{"compound": "As4Ga3In4P3", "space_group": "Cm", "system": "In-site Zn (ZnIn) (next to 3 As and 1 P), 1 in 12", "method": "r²SCAN+D3(BJ)-ATM", "energy of substitution [eV]": 0.45}
{"compound": "Cu3Pt", "space_group": "I4/mmm", "system": "Cu-site Au (AuCu) (site 2 of 2), 1 in 24", "method": "optB88-vdW", "remark": "doubtful: it includes the strain energy of another functional's geometry", "energy of substitution [eV]": 0.44}
{"compound": "NbSn3S8", "system": "Sb substituting for Nb in a sheet, 1 in 4", "method": "rev-vdW-DF2", "remark": "doubtful: it includes the strain energy of another functional's geometry", "energy of substitution [eV]": 2.29}
{"compound": "Ca3N8Ta3W", "space_group": "R-3m", "system": "N-site O (ON) (6-fold site), 1 in 16", "method": "PBEsol", "energy of substitution [eV]": -1.87}
{"compound": "CrGaV6", "space_group": "Pm-3", "system": "Ga-site Si (Si_Ga), 1 in 4", "method": "r²SCAN", "energy of substitution [eV]": -1.06}
{"compound": "Cd4STe3", "space_group": "Pmm2", "system": "Sb substituting for Te (site 2 of 2), 1 in 12", "method": "r²SCAN", "remark": "doubtful", "energy of substitution [eV]": 1.77}
{"compound": "Ni6In2SnSb", "space_group": "P-6m2", "system": "Co substituting for Ni (next to 2 In, 6 Ni and 3 Sb), 1 in 24", "method": "r²SCAN", "energy of substitution [eV]": 0.59}
{"compound": "zinc-blende MgSe", "space_group": "F-43m", "system": "Sb substituting for Mg, 1 in 27", "method": "optB88-vdW", "remark": "doubtful: it includes the strain energy of another functional's geometry", "energy of substitution [eV]": 4.46}
{"compound": "Cu2Ga2NiPdZr2", "space_group": "P-4m2", "system": "Ga-site Zn (ZnGa), 1 in 8", "method": "r²SCAN+rVV10", "energy of substitution [eV]": 0.58}
{"compound": "wurtz-kesterite GeLi2Se4Zn", "system": "Se-site Sb (SbSe) (site 3 of 4), 1 in 16", "method": "r²SCAN+rVV10", "energy of substitution [eV]": 2.41}
{"compound": "NiTi2W", "space_group": "Fm-3m", "system": "Ti-site Zr (ZrTi), 1 in 16", "method": "r²SCAN", "energy of substitution [eV]": 0.58}
{"compound": "Hf2LiO6Sc", "space_group": "R3", "system": "Li-site Cd (CdLi), 1 in 4", "method": "TM", "remark": "doubtful: it includes the strain energy of another functional's geometry", "energy of substitution [eV]": 4.35}
{"compound": "GaZnZr4", "space_group": "I422", "system": "Ga-site Sn (SnGa), 1 in 4", "method": "r²SCAN+SOC", "energy of substitution [eV]": 0.15}
{"compound": "ordered Pt2Ge0.2Si0.8", "space_group": "P-1", "system": "Si-site Ga (GaSi) (site 2 of 2), 1 in 8", "method": "r²SCAN", "energy of substitution [eV]": 0.30}
{"compound": "Co2Fe2Ni7Pt", "space_group": "P4/mmm", "system": "Pt-site Ag (AgPt), 1 in 4", "method": "r²SCAN", "energy of substitution [eV]": 1.10}
{"compound": "In3Pd2", "space_group": "P-3m1", "system": "In-site Cd (CdIn) (6-fold site), 1 in 18", "method": "PBEsol", "energy of substitution [eV]": 0.21}